Simulation summary

Ga₃AlP₃Sb (No. 38) | HSE06 hybrid DFT | isotropic aggregate VP 5.826 km s⁻¹ | polycrystalline shear wave velocity 3.400 km s⁻¹ | θD from elastic constants 398.3 K
BaCa2Si6 (R-3) | DFT (PBEsol) | isotropic aggregate VP 5.887 km s⁻¹ | polycrystalline shear wave velocity 3.382 km s⁻¹ | θD from elastic constants 397.5 K
Al₂NP (No. 26) | DFT (PBEsol) | isotropic aggregate VP 8.737 km s⁻¹ | polycrystalline shear wave velocity 4.782 km s⁻¹ | θD from elastic constants 647.7 K
NaSrP (No. 216) | PET-MAD-S 1.6 (machine-learned potential) | isotropic aggregate VP 4.796 km s⁻¹ | polycrystalline shear wave velocity 2.743 km s⁻¹ | θD from elastic constants 295.2 K
SnPbTi₂O₆ (No. 107) | DFT (PBEsol) | isotropic aggregate VP 4.363 km s⁻¹ | polycrystalline shear wave velocity 2.459 km s⁻¹ | θD from elastic constants 346.9 K
Cd3HgZn2Se6 (P1) | DFT (PBEsol) | isotropic aggregate VP 3.651 km s⁻¹ | polycrystalline shear wave velocity 1.756 km s⁻¹ | θD from elastic constants 198.1 K
LiHfIrSn (No. 216) | PET-OMat-S (machine-learned potential) | isotropic aggregate VP 4.449 km s⁻¹ | polycrystalline shear wave velocity 2.450 km s⁻¹ | θD from elastic constants 317.2 K
Nb₄MoWC₂N₄ (No. 8) | HSE06 hybrid DFT | isotropic aggregate VP 8.510 km s⁻¹ | polycrystalline shear wave velocity 5.125 km s⁻¹ | θD from elastic constants 768.6 K
CuInAl4O8 (F-43m) | MACE-MPA-0 (machine-learned potential) | isotropic aggregate VP 7.607 km s⁻¹ | polycrystalline shear wave velocity 3.850 km s⁻¹ | θD from elastic constants 591.6 K
CrPd₂Zn (No. 69) | DFT (PBEsol) | isotropic aggregate VP 5.036 km s⁻¹ | polycrystalline shear wave velocity 2.600 km s⁻¹ | θD from elastic constants 360.1 K
Ga2AlPAs2 (Imm2) | DFT (PBEsol) | isotropic aggregate VP 5.527 km s⁻¹ | polycrystalline shear wave velocity 3.175 km s⁻¹ | θD from elastic constants 375.3 K
Al₂ScPd₂ (No. 12) | DFT (PBEsol) | isotropic aggregate VP 5.518 km s⁻¹ | polycrystalline shear wave velocity 2.957 km s⁻¹ | θD from elastic constants 386.4 K
NbMo (Pm-3m) | PET-OMAD-S (machine-learned potential) | isotropic aggregate VP 5.365 km s⁻¹ | polycrystalline shear wave velocity 2.429 km s⁻¹ | θD from elastic constants 321.6 K; vs lab value: Nb0.5Mo0.5 (alloy, bcc, Im-3m): Debye temperature 380 K (calorimetric)
Zr₃TaC (No. 221) | SevenNet-l3i5 (machine-learned potential) | isotropic aggregate VP 5.064 km s⁻¹ | polycrystalline shear wave velocity 2.454 km s⁻¹ | θD from elastic constants 304.9 K
LaPdZn2Si (Imm2) | DFT (PBEsol) | isotropic aggregate VP 4.550 km s⁻¹ | polycrystalline shear wave velocity 2.233 km s⁻¹ | θD from elastic constants 283.3 K
MgZr₃N (No. 47) | DFT (PBEsol) | isotropic aggregate VP 5.223 km s⁻¹ | polycrystalline shear wave velocity 2.630 km s⁻¹ | θD from elastic constants 331.4 K
CuInPd (No. 11) | DFT (PBEsol) | isotropic aggregate VP 4.453 km s⁻¹ | polycrystalline shear wave velocity 2.117 km s⁻¹ | θD from elastic constants 285.7 K
Ca2Ga4Se5S3 (P1) | DFT (PBEsol) | isotropic aggregate VP 4.023 km s⁻¹ | polycrystalline shear wave velocity 2.308 km s⁻¹ | θD from elastic constants 267.1 K
InP (No. 136) | DFT (PBEsol) | isotropic aggregate VP 4.447 km s⁻¹ | polycrystalline shear wave velocity 2.165 km s⁻¹ | θD from elastic constants 242.0 K; vs lab value: InP (F-43m): Debye temperature 425 K (quoted as acoustic-phonon Debye temperature, approximate); InP (zincblende, F-43m): longitudinal speed of sound 5.13 km/s (300 K), transverse speed of sound 3.103 km/s (300 K, one of two shear modes)
BeInAlTe₂Se₂ (No. 5) | r2SCAN meta-GGA | isotropic aggregate VP 3.881 km s⁻¹ | polycrystalline shear wave velocity 2.219 km s⁻¹ | θD from elastic constants 242.8 K
La₆Ga₂NO (No. 225) | r2SCAN meta-GGA | isotropic aggregate VP 4.430 km s⁻¹ | polycrystalline shear wave velocity 2.547 km s⁻¹ | θD from elastic constants 286.1 K
Ga₃AlP₃N (No. 6) | MACE-MPA-0 (machine-learned potential) | isotropic aggregate VP 5.866 km s⁻¹ | polycrystalline shear wave velocity 3.273 km s⁻¹ | θD from elastic constants 414.0 K
Co5As (Cmmm) | DFT (PBEsol) | isotropic aggregate VP 5.973 km s⁻¹ | polycrystalline shear wave velocity 3.101 km s⁻¹ | θD from elastic constants 468.4 K
SnSi₅ (No. 12) | HSE06 hybrid DFT | isotropic aggregate VP 7.095 km s⁻¹ | polycrystalline shear wave velocity 4.231 km s⁻¹ | θD from elastic constants 495.9 K
In₂AlAs₂P (No. 8) | DFT (PBEsol) | isotropic aggregate VP 4.753 km s⁻¹ | polycrystalline shear wave velocity 2.604 km s⁻¹ | θD from elastic constants 294.5 K
La4PdPtSi6 (C2) | HSE06 hybrid DFT | isotropic aggregate VP 5.212 km s⁻¹ | polycrystalline shear wave velocity 2.977 km s⁻¹ | θD from elastic constants 353.6 K
Al₃PAs₂ (No. 44) | DFT (PBEsol) | isotropic aggregate VP 6.347 km s⁻¹ | polycrystalline shear wave velocity 3.554 km s⁻¹ | θD from elastic constants 419.9 K
NbRu₂ (No. 227) | MACE-MPA-0 (machine-learned potential) | isotropic aggregate VP 5.120 km s⁻¹ | polycrystalline shear wave velocity 2.058 km s⁻¹ | θD from elastic constants 278.0 K
CaHe2HfF6 (Fm-3m) | PET-MAD-S 1.6 (machine-learned potential) | isotropic aggregate VP 4.601 km s⁻¹ | polycrystalline shear wave velocity 2.121 km s⁻¹ | θD from elastic constants 284.3 K
Ir₇Ru (No. 187) | r2SCAN meta-GGA | isotropic aggregate VP 5.252 km s⁻¹ | polycrystalline shear wave velocity 2.724 km s⁻¹ | θD from elastic constants 374.5 K
YPt2In (Fm-3m) | SevenNet-0 (machine-learned potential) | isotropic aggregate VP 3.289 km s⁻¹ | polycrystalline shear wave velocity 0.972 km s⁻¹ | θD from elastic constants 122.0 K
Li₂ZnSi (No. 216) | PET-OMAD-S (machine-learned potential) | isotropic aggregate VP 5.791 km s⁻¹ | polycrystalline shear wave velocity 3.460 km s⁻¹ | θD from elastic constants 480.9 K